Computed values

HISS predicts that a complex of a substitutional Si impurity at the Hf site and an O monovacancy in baddeleyite-type HfO2 (on O bonded to 3 Hf at 2.08 Å on average, magnetization 0 μB per cell at charge 0 and 1 μB per cell at charge -1) (remark: one vibration describes it poorly; the host also self-traps holes; such values missed their lab check) has a photoluminescence linewidth at 0 K for recombination of a valence-band hole with the defect in charge state -1 of 0.39 eV.